Computed values

formula	symmetry	system	functional	remark	principal component of A(¹⁷O) with the smallest absolute value [MHz]	¹⁷O principal hyperfine coupling constant (middle by magnitude) [MHz]	oxygen-17 hyperfine interaction tensor eigenvalue farthest from zero [MHz]	core-polarization contribution to the ¹⁷O isotropic hyperfine coupling constant [MHz]
monoclinic HfO$_2$	-	(O$_{i}$–Zr$_{Hf}$) defect complex, charge +1, spin 1/2, about C1 symmetry, nucleus: O with 2 Hf at 2.06 to 2.13 Å, 1 Zr at 2.10 Å and 1 O at 2.20 Å, 2.2 Å from the atom with the most spin	HSE06	this charge is never the stable one	-0.47	-0.83	-99.2	28.0
wurtzite ZnO	P63mc	Mg on Zn's site next to Sn on Zn's site, charge +1, spin 1/2, about Cs symmetry, nucleus: O with 1 Mg at 2.02 Å, 1 Sn at 2.02 Å and 2 Zn at 2.05 Å, 2.02 Å from the atom with the most spin	HSE06	probably depends on the cell's size	-124	-124	-156	5.52
HfZrO$_4$ (hafnium zirconium oxide)	No. 7	Ag$_{Hf}$ defect, polar orthorhombic phase, Hf and Zr in alternate (001) planes, charge -2, spin 1/2, about C1 symmetry, nucleus: O with 2 Zr at 2.11 to 2.29 Å and 2 Hf at 2.15 to 2.24 Å, 4.5 Å from the atom with the most spin	HSE06	-	-1.85	-1.88	-7.38	1.41
alpha-Al$_2$O$_3$	-	(O$_{i}$–La$_{Al}$) defect complex, charge -1, spin 1/2, about C1 symmetry, nucleus: O with 3 Al at 1.79 to 1.86 Å and 1 La at 2.55 Å, 2.13 Å from the atom with the most spin	HSE06	this charge is never the stable one	-14.9	-15.0	-43.1	7.33